Simulation summary

At the DFT (r2SCAN) level, Mo3TaC2N2 (P-6m2, no. 187) shows an E_form of -0.52 eV per atom.

According to DFT (LDA), a neutral Sn antisite on the Ti site in a sheet of SnTiZrS6 (36-atom cell) has a computed widest DOS gap near the Fermi level EF of 0.491 eV and a computed highest occupied to lowest unoccupied eigenvalue gap of 0.491 eV.